DFT (r2SCAN) gives MnScSe3 (space group R-3) (remark: metallic, and in good metals electrons carry most of the heat) a bulk-to-shear modulus ratio of 2.71, a vl of 4.46 km/s, a transverse sound velocity of 2.22 km/s, a mean sound speed of 2.49 km/s, a Debye temperature of 262 K and a minimum lattice thermal conductivity κ_min of 0.62 W/(m·K).
r²SCAN+rVV10 gives BaIn2ThTe4 (space group P2/m) a formation enthalpy of -1.1 eV atom⁻¹.
DFT (r2SCAN) predicts that PdPt2Sn4 (space group C2/m) has an unscreened Drude ħω_p of 5.41 eV, a minimum principal-axis bare plasma energy ħω_p,min of 4.08 eV, an energy of the lowest-lying plasmon of 14.92 eV, a plasmonic quality factor −ε1/ε2 at 633 nm of 0.26, a fraction of incident sunlight absorbed by an opaque specimen of 35 % and a T_vis of a 10 nm film of 22 %.
DFT (r2SCAN) gives Y2MgPd2 (space group Immm) a cell volume per atom of 22 Å3/atom.
hybrid DFT (HSE06) gives W2MoSe4S2 (space group P3m1) a theoretical smallest direct gap of 0.74 eV, a theoretical SOC-corrected band gap of 0.47 eV and a theoretical min. direct gap (incl. SOC) of 0.47 eV.
DFT (r2SCAN) gives NiAuBi (space group F-43m) a mean Bader charge on nickel atoms of 0.02 e, a mean Bader charge on gold atoms of -0.51 e and a mean Bader charge on bismuth atoms of 0.49 e.
DFT (r2SCAN) predicts that Li2MnN2 (space group P-3m1) has a me* in the ab plane of 1.2 m_0 and an electron effective mass along the c axis of 6.2 m_0.
r²SCAN+rVV10 gives YSbTe (space group I4/mmm) a cell volume per atom of 28 Å3/atom.